Calculated properties

We ran DFT (LDA) on HfO₂ (polar orthorhombic, No. 29) doped with Ca and Nb on 3.12% and 6.25% of the cation sites respectively (stress-free, one quasi-random Hf29Nb2CaO64 cell, uniform polarization reversal with the polar and spacer layers swapping roles) (remark: not checked against measurements) and found that its reaction energy of polarization switching, E_final − E_initial, without dopant rearrangement is -0.3 meV per formula unit and its switched charge density along c divided by two (Ps) is 57.3 μC cm⁻².